Relaxed structures from a DFT study of the etch step (*O)3Si(OH) + HCl(g) → (*O)3SiCl + H2O(g) (HCl replacing OH) on amorphous SiO2 with 2.1 OSiMe3 and 2.1 OH per nm²

They can include metastable forms, forms that only their symmetry keeps from distorting, and reference structures, such as a clean host or a free molecule. Many lattices were held, and may come from another functional. Learned potentials proposed many of the starting structures, and made any amorphous part.

A slab (9 C, 1 Cl, 37 H, 60 O and 32 Si atoms), relaxed in r2SCAN+rVV10 with the first 34 atoms held:
139
Lattice="12.0481 0 0 -0.1842 12.0409 0 0 0 27.5" pbc="T T F"
H 6.495 8.504 6
H 1.397 2.37 6.221
H 5.891 4.253 6.189
H 11.44 11.547 6.235
O 0.269 11.591 6.618
O 0.771 2.226 6.933
O 8.161 3.645 7.092
H 10.633 4.226 7.212
Si 6.606 3.958 7.436
Si 6.571 8.685 7.449
Si 0.771 0.764 7.654
O 7.192 10.182 7.743
H 2.94 4.14 7.884
Si 9.444 3.98 8.027
O 5.941 2.668 8.148
O 7.549 7.546 8.092
O 5.076 8.57 8.086
O 2.237 0.405 8.21
O 6.488 5.182 8.481
O 9.145 0.083 8.704
O 11.695 0.874 8.784
O 9.067 5.368 8.81
O 3.884 10.753 8.875
O 9.703 2.679 8.951
Si 7.654 6.183 8.968
Si 7.948 10.878 9
Si 3.326 0.06 9.347
Si 10.2 1.178 9.301
Si 4.285 9.267 9.312
O 8.806 9.659 9.647
O 2.968 8.441 9.835
O 6.863 11.426 10.101
O 5.329 9.28 10.562
O 2.308 11.819 10.685
Si 3.015 4.296 9.33
O 3.016 5.893 9.451
O 4.473 1.162 9.66
Si 5.364 2.514 9.667
O 4.386 3.747 9.991
O 1.807 3.595 10.155
O 7.312 6.448 10.524
Si 2.853 7.017 10.57
O 6.536 2.612 10.8
O 10.337 1.093 10.907
Si 9.201 9.478 11.214
O 1.411 6.779 11.275
O 10.676 10.035 11.482
O 11.742 3.257 11.562
O 4.144 7.021 11.57
Si 1.311 3.315 11.677
O 9.013 7.967 11.719
Si 7.103 11.482 11.7
O 9.043 3.171 11.772
Si 10.456 2.357 11.931
Si 4.969 8.392 11.909
Si 7.609 2.436 12.004
Si 7.672 7.079 11.961
Si 2.009 0.294 12.139
O 7.937 0.853 12.084
O 8.171 10.352 12.109
O 1.986 1.927 12.221
O 0.317 11.84 12.373
O 6.413 7.981 12.513
O 1.711 4.577 12.645
Si 1.173 6.12 12.749
O 5.842 11.268 12.691
Si 11.402 10.628 12.8
O 3.968 9.24 12.851
O 7.977 5.99 13.095
O 11.712 6.132 13.342
O 0.229 9.38 13.338
O 2.76 11.618 13.261
O 10.706 1.841 13.433
O 7.11 2.789 13.506
O 1.946 7.198 13.707
O 10.307 11.264 13.843
Si 3.356 10.266 13.945
Si 1.139 8.481 14.341
Si 5.928 11.255 14.333
H 7.965 10.292 14.376
Si 10.286 0.723 14.516
H 4.322 3.205 14.644
Si 8.323 6.184 14.686
Si 7.334 1.865 14.844
H 5.143 4.767 14.799
O 9.716 7.024 14.792
O 6.197 0.722 14.855
O 8.741 1.059 14.907
Si 11.25 6.54 14.875
O 2.268 9.503 14.877
O 7.128 10.278 14.861
O 4.56 10.669 14.932
H 6.866 7.85 15.12
C 4.591 3.998 15.35
O 8.626 4.781 15.383
O 7.127 6.979 15.441
O 0.099 7.826 15.387
H 3.659 4.454 15.698
O 11.201 0.807 15.824
H 7.96 4.175 15.754
O 11.53 5.32 15.862
O 7.062 2.793 16.137
H 10.829 9.664 16.251
H 1.44 11.207 16.625
H 9.303 10.456 16.673
Si 5.588 3.343 16.78
H 7.019 10.376 16.847
H 4.48 1.128 16.934
H 0.646 2.783 16.876
C 10.341 10.308 16.986
H 1.909 3.979 17.189
Si 11.202 11.941 17.218
C 0.939 3.607 17.533
Si 11.713 4.96 17.473
H 6.53 5.528 17.472
C 0.979 11.716 17.477
H 1.676 0.63 17.617
C 4.736 1.931 17.63
H 9.674 3.557 17.622
H 10.306 9.762 17.935
C 6.054 4.681 17.974
H 1.218 6.832 17.993
Cl 6.711 10.735 18.049
H 3.809 2.283 18.095
H 9.341 5.228 18.081
C 10.074 4.419 18.162
H 11.59 7.303 18.273
H 9.529 1.007 18.409
H 5.365 1.503 18.416
C 0.256 6.48 18.375
H 1.171 11.101 18.363
H 1.073 3.211 18.544
H 5.163 5.061 18.483
C 10.588 0.823 18.618
H 6.738 4.302 18.739
H 11.069 1.785 18.803
H 10.164 4.15 19.219
H 0.373 6.273 19.443
H 10.642 0.235 19.539

A slab (9 C, 1 Cl, 37 H, 60 O and 32 Si atoms), relaxed in r2SCAN+rVV10 with the first 34 atoms held:
139
Lattice="12.0481 0 0 -0.1842 12.0409 0 0 0 27.5" pbc="T T F"
H 6.495 8.504 6
H 1.397 2.37 6.221
H 5.891 4.253 6.189
H 11.44 11.547 6.235
O 0.269 11.591 6.618
O 0.771 2.226 6.933
O 8.161 3.645 7.092
H 10.633 4.226 7.212
Si 6.606 3.958 7.436
Si 6.571 8.685 7.449
Si 0.771 0.764 7.654
O 7.192 10.182 7.743
H 2.94 4.14 7.884
Si 9.444 3.98 8.027
O 5.941 2.668 8.148
O 7.549 7.546 8.092
O 5.076 8.57 8.086
O 2.237 0.405 8.21
O 6.488 5.182 8.481
O 9.145 0.083 8.704
O 11.695 0.874 8.784
O 9.067 5.368 8.81
O 3.884 10.753 8.875
O 9.703 2.679 8.951
Si 7.654 6.183 8.968
Si 7.948 10.878 9
Si 3.326 0.06 9.347
Si 10.2 1.178 9.301
Si 4.285 9.267 9.312
O 8.806 9.659 9.647
O 2.968 8.441 9.835
O 6.863 11.426 10.101
O 5.329 9.28 10.562
O 2.308 11.819 10.685
Si 3.005 4.301 9.327
O 3.004 5.898 9.441
O 4.473 1.165 9.663
Si 5.356 2.524 9.661
O 4.374 3.753 9.986
O 1.799 3.604 10.155
O 7.325 6.46 10.524
Si 2.857 7.016 10.568
O 6.54 2.66 10.769
O 10.34 1.079 10.907
Si 9.235 9.488 11.196
O 1.419 6.785 11.282
O 10.706 10.047 11.457
O 11.751 3.245 11.566
O 4.162 7.008 11.552
O 9.064 3.173 11.722
Si 1.317 3.318 11.681
O 9.014 7.994 11.74
Si 7.052 11.49 11.726
Si 10.461 2.35 11.924
Si 4.969 8.39 11.902
Si 7.614 2.473 11.966
Si 7.684 7.081 11.961
Si 2.037 0.303 12.145
O 7.878 0.881 12.055
O 8.21 10.388 12.089
O 2.006 1.936 12.219
O 0.345 11.847 12.396
O 6.412 7.968 12.524
O 1.709 4.582 12.65
Si 1.177 6.126 12.755
O 3.938 9.22 12.817
Si 11.42 10.635 12.791
O 5.93 11.152 12.824
O 8.003 5.986 13.084
O 11.712 6.15 13.343
O 0.221 9.368 13.322
O 2.808 11.638 13.253
O 10.692 1.839 13.43
O 7.155 2.901 13.457
H 7.886 10.065 13.569
O 1.952 7.198 13.717
O 10.306 11.26 13.819
Si 3.392 10.272 13.919
Si 1.149 8.495 14.334
O 7.378 10.091 14.447
Si 10.235 0.714 14.492
O 6.103 0.837 14.602
Si 6.012 11.258 14.588
H 4.28 3.33 14.661
Si 8.347 6.163 14.679
O 8.673 1.037 14.81
Si 7.293 1.904 14.753
H 5.214 4.828 14.789
O 9.721 7.031 14.81
H 6.539 7.472 14.832
O 2.271 9.532 14.842
Si 11.263 6.558 14.881
O 4.59 10.584 14.929
H 7.914 10.014 15.258
C 4.623 4.102 15.358
O 8.679 4.777 15.394
O 7.13 6.966 15.398
O 0.106 7.849 15.387
H 8.011 4.148 15.725
H 3.737 4.625 15.733
O 11.093 0.794 15.836
O 11.554 5.334 15.858
O 7.061 2.799 16.077
H 10.598 9.724 16.14
H 1.385 11.175 16.497
Cl 6.64 11.176 16.747
H 0.63 2.753 16.798
Si 5.616 3.373 16.756
H 4.433 1.199 16.853
C 10.305 10.281 17.033
H 9.22 10.434 17.032
H 1.934 3.912 17.083
Si 11.179 11.917 17.208
H 1.664 0.621 17.448
C 0.967 11.7 17.36
C 0.967 3.561 17.455
Si 11.768 4.939 17.456
H 6.629 5.51 17.491
C 4.721 1.97 17.573
H 9.726 3.548 17.64
H 1.304 6.794 17.942
H 10.532 9.645 17.895
C 6.147 4.66 17.981
H 3.81 2.343 18.053
H 9.408 5.217 18.115
C 10.14 4.406 18.175
H 1.217 11.109 18.248
H 5.338 1.492 18.338
H 11.692 7.263 18.308
C 0.359 6.436 18.362
H 9.58 0.974 18.512
H 1.124 3.146 18.456
H 5.281 5.046 18.529
C 10.649 0.79 18.658
H 6.844 4.24 18.712
H 11.139 1.753 18.818
H 10.251 4.13 19.229
H 0.524 6.208 19.42
H 10.763 0.199 19.573

A slab (9 C, 1 Cl, 37 H, 60 O and 32 Si atoms), relaxed in r2SCAN+rVV10 with the first 34 atoms held:
139
Lattice="12.0481 0 0 -0.1842 12.0409 0 0 0 27.5" pbc="T T F"
H 6.495 8.504 6
H 1.397 2.37 6.221
H 5.891 4.253 6.189
H 11.44 11.547 6.235
O 0.269 11.591 6.618
O 0.771 2.226 6.933
O 8.161 3.645 7.092
H 10.633 4.226 7.212
Si 6.606 3.958 7.436
Si 6.571 8.685 7.449
Si 0.771 0.764 7.654
O 7.192 10.182 7.743
H 2.94 4.14 7.884
Si 9.444 3.98 8.027
O 5.941 2.668 8.148
O 7.549 7.546 8.092
O 5.076 8.57 8.086
O 2.237 0.405 8.21
O 6.488 5.182 8.481
O 9.145 0.083 8.704
O 11.695 0.874 8.784
O 9.067 5.368 8.81
O 3.884 10.753 8.875
O 9.703 2.679 8.951
Si 7.654 6.183 8.968
Si 7.948 10.878 9
Si 3.326 0.06 9.347
Si 10.2 1.178 9.301
Si 4.285 9.267 9.312
O 8.806 9.659 9.647
O 2.968 8.441 9.835
O 6.863 11.426 10.101
O 5.329 9.28 10.562
O 2.308 11.819 10.685
Si 3.004 4.301 9.326
O 3.005 5.898 9.44
O 4.473 1.165 9.663
Si 5.356 2.524 9.661
O 4.373 3.752 9.986
O 1.798 3.606 10.157
O 7.325 6.459 10.525
Si 2.858 7.015 10.567
O 6.54 2.662 10.769
O 10.34 1.079 10.907
Si 9.234 9.487 11.195
O 1.42 6.785 11.281
O 10.707 10.044 11.453
O 11.75 3.244 11.569
O 4.162 7.008 11.551
O 9.063 3.173 11.725
Si 1.316 3.318 11.682
O 9.013 7.993 11.741
Si 7.053 11.49 11.726
Si 10.46 2.348 11.925
Si 4.969 8.389 11.902
Si 7.613 2.474 11.967
Si 7.683 7.08 11.962
Si 2.037 0.302 12.145
O 7.877 0.882 12.053
O 8.21 10.388 12.089
O 2.006 1.936 12.22
O 0.345 11.846 12.395
O 6.412 7.967 12.524
O 1.706 4.582 12.653
Si 1.176 6.128 12.753
O 3.938 9.22 12.816
Si 11.422 10.632 12.786
O 5.93 11.156 12.825
O 8.002 5.987 13.088
O 11.709 6.16 13.335
O 0.225 9.367 13.317
O 2.808 11.638 13.252
O 10.691 1.835 13.431
O 7.154 2.901 13.459
H 7.884 10.065 13.571
O 1.952 7.197 13.717
O 10.304 11.253 13.812
Si 3.393 10.272 13.919
Si 1.151 8.495 14.333
O 7.376 10.091 14.448
Si 10.23 0.705 14.488
O 6.096 0.839 14.607
Si 6.01 11.26 14.589
Si 8.347 6.167 14.682
O 8.667 1.027 14.801
Si 7.291 1.901 14.753
H 4.232 3.407 14.763
H 5.254 4.85 14.847
O 9.721 7.037 14.808
H 6.536 7.471 14.832
O 2.272 9.532 14.842
Si 11.263 6.564 14.875
O 4.59 10.583 14.929
H 7.911 10.01 15.26
C 4.648 4.16 15.442
O 8.684 4.785 15.403
O 7.131 6.973 15.4
O 0.106 7.852 15.385
H 8.019 4.147 15.722
O 11.084 0.778 15.835
O 11.557 5.335 15.843
H 3.812 4.734 15.854
O 7.076 2.795 16.08
H 10.579 9.723 16.104
H 1.37 11.168 16.519
H 0.537 2.671 16.723
Cl 6.639 11.179 16.748
Si 5.657 3.38 16.801
H 4.436 1.226 16.878
H 1.908 3.773 16.874
C 10.291 10.257 17.013
H 9.205 10.398 17.027
Si 11.154 11.897 17.207
C 0.963 3.471 17.336
Si 11.83 4.902 17.421
C 0.94 11.677 17.387
H 1.638 0.595 17.501
C 4.749 1.979 17.606
H 6.71 5.491 17.555
H 9.748 3.592 17.671
H 1.465 6.681 17.842
H 10.536 9.603 17.857
C 6.238 4.632 18.04
H 3.852 2.361 18.105
C 10.213 4.427 18.202
H 9.51 5.265 18.177
H 1.189 3.063 18.326
C 0.535 6.352 18.317
H 11.903 7.209 18.33
H 1.171 11.067 18.266
H 5.367 1.476 18.354
H 9.532 0.953 18.478
C 10.599 0.769 18.646
H 5.395 5.008 18.627
H 6.958 4.188 18.735
H 11.087 1.731 18.813
H 10.351 4.134 19.248
H 0.762 6.091 19.355
H 10.694 0.179 19.563

A slab (9 C, 1 Cl, 37 H, 60 O and 32 Si atoms), relaxed in r2SCAN+rVV10 with the first 34 atoms held:
139
Lattice="12.0481 0 0 -0.1842 12.0409 0 0 0 27.5" pbc="T T F"
H 6.495 8.504 6
H 1.397 2.37 6.221
H 5.891 4.253 6.189
H 11.44 11.547 6.235
O 0.269 11.591 6.618
O 0.771 2.226 6.933
O 8.161 3.645 7.092
H 10.633 4.226 7.212
Si 6.606 3.958 7.436
Si 6.571 8.685 7.449
Si 0.771 0.764 7.654
O 7.192 10.182 7.743
H 2.94 4.14 7.884
Si 9.444 3.98 8.027
O 5.941 2.668 8.148
O 7.549 7.546 8.092
O 5.076 8.57 8.086
O 2.237 0.405 8.21
O 6.488 5.182 8.481
O 9.145 0.083 8.704
O 11.695 0.874 8.784
O 9.067 5.368 8.81
O 3.884 10.753 8.875
O 9.703 2.679 8.951
Si 7.654 6.183 8.968
Si 7.948 10.878 9
Si 3.326 0.06 9.347
Si 10.2 1.178 9.301
Si 4.285 9.267 9.312
O 8.806 9.659 9.647
O 2.968 8.441 9.835
O 6.863 11.426 10.101
O 5.329 9.28 10.562
O 2.308 11.819 10.685
Si 3.025 4.293 9.323
O 3.016 5.889 9.457
O 4.47 1.164 9.657
Si 5.357 2.515 9.657
O 4.396 3.758 9.988
O 1.829 3.554 10.125
O 7.279 6.423 10.521
Si 2.856 7.018 10.569
O 6.534 2.615 10.772
O 10.334 1.136 10.915
Si 9.223 9.487 11.213
O 1.42 6.764 11.284
O 11.741 3.326 11.473
O 10.684 10.064 11.489
Si 1.309 3.285 11.638
O 4.142 7.032 11.577
O 9.013 7.947 11.645
O 9.021 3.222 11.722
Si 7.127 11.496 11.705
Si 10.455 2.441 11.887
Si 7.688 7.068 11.931
Si 4.986 8.391 11.914
Si 7.604 2.469 11.971
Si 1.931 0.239 12.129
O 7.924 0.885 12.092
O 8.173 10.355 12.092
O 1.912 1.883 12.21
O 0.269 11.767 12.379
O 6.424 7.941 12.527
O 1.769 4.53 12.61
Si 1.231 6.065 12.742
O 5.887 11.27 12.74
O 4.036 9.243 12.902
Si 11.322 10.56 12.915
O 8.047 5.967 13.05
O 2.714 11.579 13.248
O 0.396 9.405 13.303
O 10.72 2.076 13.429
O 11.781 6.013 13.378
O 7.066 2.873 13.451
O 1.992 7.14 13.712
O 9.995 9.281 13.868
O 10.404 11.546 13.903
Si 3.343 10.265 13.954
H 9.938 8.339 14.138
Si 1.199 8.449 14.322
H 9.283 9.777 14.293
Si 5.879 11.363 14.368
Si 10.316 0.971 14.531
Si 8.404 6.017 14.635
O 6.193 0.832 14.849
Si 7.319 1.994 14.806
H 4.172 3.038 14.777
O 9.801 6.867 14.818
O 8.748 1.26 14.89
H 4.836 4.675 14.856
Si 11.367 6.426 14.909
H 6.665 7.385 14.949
O 2.342 9.425 14.922
O 4.503 10.792 14.945
O 8.767 4.601 15.275
Cl 7.316 10.205 15.263
O 7.207 6.759 15.441
O 0.135 7.78 15.353
C 4.395 3.87 15.453
H 1.6 11.947 15.631
H 8.091 4.103 15.778
H 3.44 4.233 15.846
O 11.147 1.151 15.894
O 11.652 5.261 15.953
O 7.007 2.906 16.108
H 11.083 9.991 16.108
C 1.625 0.173 16.679
H 2.07 1.161 16.831
Si 5.538 3.346 16.823
C 10.911 10.538 17.036
Si 11.853 0.198 17.057
H 4.628 1.055 17.079
H 9.828 10.6 17.193
H 1.325 3.296 17.349
H 1.994 11.497 17.293
H 10.054 3.22 17.519
H 6.39 5.585 17.453
Si 11.685 5.076 17.607
H 2.081 4.848 17.735
C 4.879 1.879 17.75
H 11.325 9.934 17.851
C 1.235 4.193 17.968
C 5.957 4.732 17.984
H 9.284 4.74 17.995
C 10.178 4.122 18.124
H 10.784 7.33 18.121
H 0.501 7.35 18.118
H 3.97 2.155 18.295
C 11.675 6.76 18.406
H 5.607 1.515 18.482
H 5.059 5.082 18.503
C 11.524 0.936 18.733
H 6.669 4.397 18.744
H 11.945 1.937 18.844
H 10.452 0.996 18.938
H 1.323 3.898 19.018
H 10.237 3.828 19.176
H 11.974 0.298 19.5
H 11.67 6.667 19.497

A slab (9 C, 1 Cl, 37 H, 60 O and 32 Si atoms), relaxed in r2SCAN+rVV10 with the first 34 atoms held:
139
Lattice="12.0481 0 0 -0.1842 12.0409 0 0 0 27.5" pbc="T T F"
H 6.495 8.504 6
H 1.397 2.37 6.221
H 5.891 4.253 6.189
H 11.44 11.547 6.235
O 0.269 11.591 6.618
O 0.771 2.226 6.933
O 8.161 3.645 7.092
H 10.633 4.226 7.212
Si 6.606 3.958 7.436
Si 6.571 8.685 7.449
Si 0.771 0.764 7.654
O 7.192 10.182 7.743
H 2.94 4.14 7.884
Si 9.444 3.98 8.027
O 5.941 2.668 8.148
O 7.549 7.546 8.092
O 5.076 8.57 8.086
O 2.237 0.405 8.21
O 6.488 5.182 8.481
O 9.145 0.083 8.704
O 11.695 0.874 8.784
O 9.067 5.368 8.81
O 3.884 10.753 8.875
O 9.703 2.679 8.951
Si 7.654 6.183 8.968
Si 7.948 10.878 9
Si 3.326 0.06 9.347
Si 10.2 1.178 9.301
Si 4.285 9.267 9.312
O 8.806 9.659 9.647
O 2.968 8.441 9.835
O 6.863 11.426 10.101
O 5.329 9.28 10.562
O 2.308 11.819 10.685
Si 3.01 4.295 9.33
O 3.003 5.892 9.457
O 4.472 1.162 9.661
Si 5.361 2.517 9.663
O 4.382 3.749 9.99
O 1.804 3.585 10.152
O 7.314 6.462 10.517
Si 2.848 7.018 10.574
O 6.542 2.618 10.78
O 10.339 1.103 10.907
Si 9.189 9.486 11.221
O 1.405 6.783 11.284
O 10.65 10.067 11.514
O 11.741 3.265 11.564
O 4.141 7.02 11.57
Si 1.31 3.311 11.676
O 9.016 7.975 11.734
Si 7.092 11.5 11.698
O 9.037 3.177 11.788
Si 10.453 2.365 11.935
Si 4.98 8.382 11.911
Si 7.599 2.444 11.997
Si 7.68 7.072 11.96
Si 2.014 0.292 12.139
O 7.945 0.864 12.065
O 8.142 10.35 12.119
O 1.988 1.925 12.225
O 0.322 11.845 12.381
O 6.421 7.963 12.513
O 1.723 4.574 12.64
O 5.826 11.318 12.69
Si 1.176 6.111 12.754
Si 11.399 10.647 12.826
O 3.99 9.235 12.861
O 8.012 5.932 13.032
O 0.226 9.389 13.342
O 2.766 11.602 13.251
O 10.72 1.841 13.427
O 11.719 6.094 13.366
O 7.031 2.785 13.475
O 1.937 7.198 13.711
Si 3.365 10.256 13.949
O 10.343 11.289 13.905
H 7.855 10.202 14.134
Si 1.132 8.483 14.341
Si 5.912 11.309 14.333
Si 10.261 0.76 14.531
Si 8.42 5.925 14.609
O 8.704 1.087 14.844
Si 7.307 1.903 14.829
O 9.705 6.911 14.837
O 7.182 10.393 14.807
O 6.158 0.764 14.892
Si 11.269 6.508 14.898
O 2.271 9.495 14.878
O 4.563 10.684 14.937
H 4.247 3.134 14.956
O 8.894 4.434 15.003
H 4.943 4.755 15.146
O 0.082 7.826 15.378
H 1.839 0.022 15.478
O 7.154 6.438 15.474
C 4.51 3.907 15.686
H 8.374 4.004 15.704
O 11.085 0.937 15.887
O 11.606 5.324 15.919
O 7.114 2.819 16.145
H 7.278 7.167 16.101
H 3.58 4.246 16.152
H 11.181 9.935 16.184
H 7.415 9.622 16.263
C 1.715 0.331 16.519
H 2.047 1.372 16.587
Si 11.988 0.157 17.043
Si 5.698 3.257 16.959
H 4.732 0.978 17.115
H 2.207 11.763 17.127
C 11.237 10.435 17.152
H 10.129 3.104 17.365
H 1.395 3.485 17.442
Cl 7.563 8.956 17.399
Si 11.575 5.112 17.566
H 10.238 10.384 17.599
H 6.63 5.419 17.721
C 5.031 1.753 17.824
H 9.201 4.541 17.827
H 1.97 5.114 17.817
H -0.141 9.845 17.785
C 10.142 4.005 17.985
C 1.179 4.386 18.024
H 10.463 7.288 18.028
C 6.193 4.542 18.204
H 0.164 7.417 18.22
H 4.151 2.019 18.42
C 11.353 6.765 18.396
H 5.775 1.326 18.504
C 11.702 0.968 18.69
H -0.008 2.004 18.717
H 5.317 4.873 18.77
H 6.916 4.138 18.919
H 10.643 0.948 18.966
H 10.171 3.696 19.034
H 1.232 4.128 19.086
H 0.205 0.416 19.46
H 11.238 6.64 19.478

A slab (9 C, 1 Cl, 37 H, 60 O and 32 Si atoms), relaxed in r2SCAN+rVV10 with the first 34 atoms held:
139
Lattice="12.0481 0 0 -0.1842 12.0409 0 0 0 27.5" pbc="T T F"
H 6.495 8.504 6
H 1.397 2.37 6.221
H 5.891 4.253 6.189
H 11.44 11.547 6.235
O 0.269 11.591 6.618
O 0.771 2.226 6.933
O 8.161 3.645 7.092
H 10.633 4.226 7.212
Si 6.606 3.958 7.436
Si 6.571 8.685 7.449
Si 0.771 0.764 7.654
O 7.192 10.182 7.743
H 2.94 4.14 7.884
Si 9.444 3.98 8.027
O 5.941 2.668 8.148
O 7.549 7.546 8.092
O 5.076 8.57 8.086
O 2.237 0.405 8.21
O 6.488 5.182 8.481
O 9.145 0.083 8.704
O 11.695 0.874 8.784
O 9.067 5.368 8.81
O 3.884 10.753 8.875
O 9.703 2.679 8.951
Si 7.654 6.183 8.968
Si 7.948 10.878 9
Si 3.326 0.06 9.347
Si 10.2 1.178 9.301
Si 4.285 9.267 9.312
O 8.806 9.659 9.647
O 2.968 8.441 9.835
O 6.863 11.426 10.101
O 5.329 9.28 10.562
O 2.308 11.819 10.685
Si 3.016 4.292 9.329
O 3.016 5.89 9.446
O 4.473 1.162 9.662
Si 5.365 2.515 9.666
O 4.388 3.749 9.992
O 1.814 3.58 10.154
O 7.316 6.438 10.527
Si 2.851 7.013 10.565
O 6.541 2.614 10.793
O 10.338 1.093 10.907
Si 9.198 9.483 11.219
O 1.406 6.769 11.262
O 10.663 10.048 11.525
O 11.745 3.255 11.556
O 4.144 7.016 11.563
Si 1.314 3.305 11.677
O 9.01 7.97 11.716
Si 7.097 11.491 11.699
O 9.045 3.173 11.777
Si 10.458 2.358 11.931
Si 4.968 8.387 11.905
Si 7.608 2.442 12.003
Si 7.669 7.081 11.96
Si 2.014 0.281 12.143
O 7.936 0.859 12.082
O 8.161 10.356 12.114
O 1.98 1.915 12.229
O 0.33 11.817 12.405
O 6.416 7.993 12.499
O 1.722 4.57 12.638
Si 1.176 6.111 12.738
O 5.833 11.288 12.689
Si 11.393 10.628 12.848
O 3.975 9.229 12.857
O 7.959 6.013 13.119
O 2.78 11.598 13.249
O 11.716 6.104 13.334
O 10.716 1.845 13.429
O 0.191 9.365 13.4
O 7.09 2.801 13.497
O 1.951 7.199 13.681
O 10.325 11.289 13.907
Si 3.363 10.249 13.952
H 7.941 10.298 14.232
Si 5.927 11.271 14.331
Si 1.141 8.456 14.36
Si 10.284 0.763 14.547
Si 8.289 6.309 14.701
Si 7.319 1.891 14.843
O 9.726 7.077 14.757
O 7.17 10.319 14.821
O 6.192 0.732 14.874
O 8.733 1.104 14.888
H 4.718 4.434 14.925
Si 11.233 6.51 14.86
O 2.272 9.488 14.881
O 4.572 10.66 14.935
H 4.112 2.77 14.974
H 6.99 8.127 15.104
H 1.987 0.344 15.312
O 7.139 7.217 15.39
O 0.14 7.738 15.404
O 8.505 4.952 15.508
C 4.349 3.644 15.589
H 7.839 4.279 15.736
O 11.404 5.259 15.838
O 11.148 0.925 15.874
H 3.413 4 16.032
O 7.043 2.84 16.116
H 11.412 10.02 16.06
C 1.863 0.611 16.364
H 2.08 1.681 16.453
H 7.741 10.806 16.599
H 2.621 0.067 16.936
Si 5.599 3.246 16.909
Si 0.146 0.224 16.964
C 11.658 10.443 17.036
H 10.205 2.854 17.292
H 6.314 5.588 17.327
H 4.945 0.906 17.352
H 0.466 9.888 17.431
H 1.338 3.735 17.541
Si 11.306 5.074 17.493
H 10.801 10.247 17.687
H 9.071 4.114 17.783
H 1.681 5.452 17.791
Cl 7.971 11.299 17.775
C 10.087 3.741 17.919
C 5.999 4.737 17.936
H 9.769 6.98 17.865
C 5.093 1.803 17.958
C 0.987 4.643 18.042
H 11.45 7.503 18.03
C 10.754 6.687 18.243
H 4.152 2.018 18.476
H 5.112 5.045 18.5
C 11.93 0.945 18.654
H 5.852 1.577 18.712
H 0.169 1.996 18.722
H 6.79 4.521 18.66
H 10.886 0.854 18.967
H 10.202 3.435 18.963
H 1.042 4.475 19.122
H 10.67 6.592 19.331
H 0.494 0.385 19.369

A slab (9 C, 1 Cl, 37 H, 60 O and 32 Si atoms), relaxed in r2SCAN+rVV10 with the first 34 atoms held:
139
Lattice="12.0481 0 0 -0.1842 12.0409 0 0 0 27.5" pbc="T T F"
H 6.495 8.504 6
H 1.397 2.37 6.221
H 5.891 4.253 6.189
H 11.44 11.547 6.235
O 0.269 11.591 6.618
O 0.771 2.226 6.933
O 8.161 3.645 7.092
H 10.633 4.226 7.212
Si 6.606 3.958 7.436
Si 6.571 8.685 7.449
Si 0.771 0.764 7.654
O 7.192 10.182 7.743
H 2.94 4.14 7.884
Si 9.444 3.98 8.027
O 5.941 2.668 8.148
O 7.549 7.546 8.092
O 5.076 8.57 8.086
O 2.237 0.405 8.21
O 6.488 5.182 8.481
O 9.145 0.083 8.704
O 11.695 0.874 8.784
O 9.067 5.368 8.81
O 3.884 10.753 8.875
O 9.703 2.679 8.951
Si 7.654 6.183 8.968
Si 7.948 10.878 9
Si 3.326 0.06 9.347
Si 10.2 1.178 9.301
Si 4.285 9.267 9.312
O 8.806 9.659 9.647
O 2.968 8.441 9.835
O 6.863 11.426 10.101
O 5.329 9.28 10.562
O 2.308 11.819 10.685
Si 3.015 4.296 9.329
O 3.021 5.892 9.449
O 4.471 1.162 9.661
Si 5.36 2.514 9.661
O 4.384 3.746 9.993
O 1.808 3.589 10.153
O 7.323 6.425 10.533
Si 2.853 7.016 10.567
O 6.542 2.615 10.778
O 10.339 1.093 10.909
Si 9.21 9.479 11.214
O 1.405 6.767 11.261
O 10.683 10.036 11.515
O 11.746 3.257 11.566
O 4.141 7.022 11.57
Si 1.316 3.311 11.676
O 9.025 7.96 11.698
Si 7.111 11.47 11.71
O 9.045 3.173 11.759
Si 10.457 2.361 11.927
Si 4.972 8.392 11.909
Si 7.609 2.441 11.98
Si 7.679 7.087 11.96
Si 2.008 0.285 12.136
O 7.917 0.859 12.097
O 8.189 10.358 12.094
O 1.98 1.919 12.225
O 0.325 11.822 12.399
O 6.422 7.996 12.489
O 1.727 4.573 12.64
Si 1.181 6.115 12.739
O 5.865 11.237 12.722
Si 11.391 10.628 12.842
O 3.98 9.233 12.866
O 7.97 6.041 13.145
O 2.772 11.604 13.24
O 10.691 1.862 13.439
O 11.726 6.101 13.35
O 0.184 9.37 13.417
O 7.095 2.834 13.47
O 1.957 7.208 13.676
Si 3.361 10.261 13.948
O 10.337 11.308 13.9
Si 1.147 8.462 14.362
Si 5.934 11.271 14.362
Si 10.264 0.761 14.536
H 4.672 4.365 14.714
Si 8.286 6.406 14.718
Si 7.294 1.928 14.813
H 4.089 2.696 14.836
O 9.754 7.109 14.774
O 6.186 0.758 14.854
O 8.723 1.151 14.939
Si 11.246 6.518 14.872
O 2.272 9.498 14.881
O 7.171 10.348 14.868
O 4.543 10.705 14.941
H 7.1 8.309 15.001
H 1.903 0.302 15.247
O 7.175 7.405 15.34
C 4.299 3.605 15.409
O 0.169 7.731 15.421
O 8.425 5.086 15.607
H 7.776 4.374 15.723
H 7.529 10.548 15.745
H 3.346 3.971 15.809
O 11.074 0.898 15.912
O 11.395 5.263 15.854
O 6.998 2.883 16.081
H 11.322 9.99 16.08
C 1.813 0.568 16.302
H 2.033 1.637 16.385
H 2.588 0.021 16.847
Si 5.511 3.301 16.787
Si 0.118 0.189 16.955
H 8.71 0.546 16.97
C 11.614 10.412 17.044
H 6.099 5.695 17.113
H 4.892 0.971 17.325
H 10.272 2.826 17.274
H 0.434 9.85 17.4
H 1.367 3.746 17.515
Si 11.316 5.06 17.505
H 10.789 10.221 17.736
H 9.095 4.054 17.758
C 5.829 4.85 17.754
H 1.687 5.463 17.79
Cl 8.049 11.7 17.779
C 4.998 1.9 17.891
C 10.116 3.701 17.911
H 9.758 6.931 17.938
C 1.007 4.64 18.035
H 11.435 7.478 18.079
H 4.925 5.128 18.306
C 10.754 6.65 18.295
H 4.035 2.118 18.364
H 6.632 4.709 18.484
C 11.966 0.915 18.654
H 5.733 1.733 18.684
H 0.199 1.968 18.705
H 10.943 0.813 19.025
H 10.223 3.387 18.953
H 1.077 4.455 19.111
H 0.572 0.361 19.338
H 10.695 6.536 19.383
